Calculated properties

Calculations on C₈H₂₀Cu₂I₂N₄S₄ (P1̄) with DSH+SOC yield a computed band gap of 4.91 eV.

With DFT (r2SCAN), we obtain for the Pt-Ni-Ag-Al compound PtNi₆AgAl₈ (Cmmm) a computed band gap of 0.00 eV.

Calculations on MnFe2Al3 (P4/mmm) with hybrid DFT (HSE06) (remark: doubtful: it relaxed to a cell whose proportions differ from the given one's by over 8%) yield a computed band gap of 0.00 eV.

Calculations on Ba2ZnMoO6 (Fm-3m) with HSE12 yield a computed band gap of 4.15 eV.

With HSE06@PBE, we obtain for barium cadmium nitride (Ba₂CdN₂) (I4/mmm) (uniaxial [110] strain of -0.5%) a computed band gap of 1.11 eV.

With WC, we obtain for Ga₃PdAgRhY₃ (P6̄) (uniaxial [112̄0] strain of -0.75%) a computed band gap of 0.00 eV.

With hybrid DFT (HSE06), we obtain for Sc2GaAlN4 (I-4) (-1.5% uniaxial strain along [110]) a computed band gap of 3.97 eV.

With DFT-PBEsol, we obtain for magnesium cadmium zinc sulfide (MgCd₃Zn₂S₆) (P3m1) (-2% isotropic strain within the (112̄0) plane) a computed band gap of 1.38 eV.

Calculations on the Y-Hf compound Y₄Hf₃ (I4/mmm) with HSEsol (remark: doubtful: it relaxed to a cell whose proportions differ from the given one's by over 8%) yield a computed band gap of 0.00 eV.

Calculations on 1T-niobium diselenide (ε = +2.4% along [11̄00], all other strain components zero) with optB88-vdW yield a computed band gap of 0.00 eV. As measured, unstrained NbSe2 (trigonal prismatic polymorph) has a band gap of 0 eV (a metal, no gap).

With DFT-PBEsol, we obtain for Al₂PtCo₂IrMn₂ (Imma) a computed band gap of 0.00 eV.

With sX-LDA, we obtain for CuAg₂AsSe₄ (C2) a computed band gap of 0.26 eV.